At the r2SCAN+rVV10 level, BiScSe in P4/nmm shows a formation energy of -1.2 eV/atom.

According to r2SCAN+rVV10, LaCuGe2 in Cmcm has a formation energy of -0.7 eV/atom.

According to r2SCAN+rVV10, Sc3Ni6Zn2 in Im-3m has a formation energy of -0.5 eV/atom.

According to HSE06, Li2HfWO6 in R3 has a formation energy of -2.6 eV/atom.

At the r²SCAN level, ZnMnTeO6 in P-31c shows a formation energy of -1.5 eV/atom.

According to r²SCAN, HfZrP in Pnnm has a formation energy of -1.2 eV/atom.

According to r2SCAN+rVV10, Ba3BiAs4 in Immm has a formation energy of -1.0 eV/atom.

At the r2SCAN+rVV10 level, MgSi2O5 in P-1 shows a formation energy of -3.0 eV/atom.

At the HSE06 level, PtVO4 in I41md shows a formation energy of -1.6 eV/atom.

According to r²SCAN, GdHfB4 in P6/mmm has a formation energy of -0.8 eV/atom.

According to r²SCAN, Y5GaSe5 in C2/m has a formation energy of -1.9 eV/atom.

At the r²SCAN level, K4CdP2 in R-3m shows a formation energy of -0.5 eV/atom.

According to r²SCAN, NbZnAl2 in P4/mmm has a formation energy of -0.3 eV/atom.

At the r²SCAN level, VMn3P4 in Pm (NM calculation) shows a formation energy of -0.5 eV/atom.

At the revTPSS level, Nb5N6 in P63/mcm shows a formation energy of -1.2 eV/atom.

According to HSE06, Ca3Cu12Sn16VO48 in Fmm2 has a formation energy of -1.5 eV/atom.

According to r2SCAN+U+rVV10, perovskite TlCrO3 has a formation energy of -1.6 eV/atom.

At the r²SCAN level, RhPdSn in Pnma shows a formation energy of -0.5 eV/atom.

According to r²SCAN, EuCu2Al3 in P6/mmm has a formation energy of -0.4 eV/atom.

According to optB86b-vdW, La2N in R-3m has a formation energy of -1.0 eV/atom.

At the r2SCAN+U level, Li2CoW2O8 in P-1 shows a formation energy of -2.2 eV/atom.

According to r²SCAN, Sc6Sn2O in Fm-3m has a formation energy of -1.1 eV/atom.

According to r²SCAN, BaSbF5 in Pbcm has a formation energy of -3.3 eV/atom.

At the r²SCAN level, CaPd2O4 in I41/a shows a formation energy of -1.3 eV/atom.